Computed values

Within optPBE-vdW, PbPdS4 in P2/m (at the lattice parameters of PdSnS4) is found to have a N(E) within ~0.2 eV of EF of 0.137 states/eV per atom. Within vdW-DF2, Cd4NiLa2Ge2 in I4/mmm (at the lattice parameters of La2NiAl4Ge2) is found to have a N(E) within ~0.2 eV of EF of 0.449 states/eV per atom. Pb3PdBa in I4mm was studied in HSE06 (remark: doubtful), where its N(E) within ~0.2 eV of EF equals 0.316 states/eV per atom. Sn3SSe2Te3 in P3m1 was studied in HSEsol, where its N(E) within ~0.2 eV of EF equals 0.102 states/eV per atom. AuPTe in Cm (+2.4% [010] uniaxial strain) was studied in WC (remark: doubtful: the k-mesh, or the interpolation on it, may be too coarse), where its N(E) within ~0.2 eV of EF equals 0.304 states/eV per atom. FeMn2Si in F-43m was studied in HSE06 (remark: doubtful), where its N(E) within ~0.2 eV of EF equals 0.155 states/eV per atom, its spin polarization near EF equals 79.55 % and its largest single-site spin moment (m_max) equals 3.548 μB. Within PBEsol, HgIrSe4 in P2/m is found to have a N(E) within ~0.2 eV of EF of 0.447 states/eV per atom, a G_Hill of 26.75 GPa, a VRH-averaged elastic modulus E of 68.20 GPa, a ν (Hill average) of 0.275, a speed of sound (longitudinal, polycrystalline) of 3.101 km s⁻¹ and an isotropic aggregate VS of 1.729 km s⁻¹. Within HISS, Mo4Cr3Nb2 in P-3m1 is found to have a N(E) within ~0.2 eV of EF of 0.425 states/eV per atom. Within HSE06, NbSnPtSe6 in R3 is found to have a N(E) within ~0.2 eV of EF of 0.292 states/eV per atom. Within LDA, Ag in Im-3m (at p = 2.5 GPa) is found to have a N(E) within ~0.2 eV of EF of 0.266 states/eV per atom and an average Fermi velocity of 14.09 10⁵ m/s. I in I4/mmm was studied in rev-vdW-DF2, where its N(E) within ~0.2 eV of EF equals 0.515 states/eV per atom and its average Fermi velocity equals 12.07 10⁵ m/s. Within PBEsol, FeCo8 in I4/mmm (+1.6% uniaxial strain along [100]) is found to have a N(E) within ~0.2 eV of EF of 1.056 states/eV per atom, a spin polarization near EF of -69.70 %, a largest single-site spin moment (m_max) of 2.557 μB, a strain-induced change in total energy of 2.199 meV per atom and a σ (uniaxial, tension positive) of 4.182 GPa. CuAu2 in Cmcm (biaxially strained by +2% in the (001) plane) was studied in PBEsol, where its N(E) within ~0.2 eV of EF equals 0.287 states/eV per atom, its strain-induced change in total energy equals 4.776 meV per atom and its mean in-plane stress (negative in compression) equals 2.433 GPa. Al3CoNi2 in P4/mmm was studied in HSE06, where its N(E) within ~0.2 eV of EF equals 0.244 states/eV per atom. Hf3Pt2NiAl3 in P-62m (+2.4% uniaxial strain along [0001], other dimensions held) was studied in MS-PBEl, where its N(E) within ~0.2 eV of EF equals 0.373 states/eV per atom, its strain-induced change in total energy equals 5.794 meV per atom and its σ (uniaxial, tension positive) equals 4.013 GPa. Within r²SCAN, B1 TaC is found to have a N(E) within ~0.2 eV of EF of 0.296 states/eV per atom and an average Fermi velocity of 10.17 10⁵ m/s.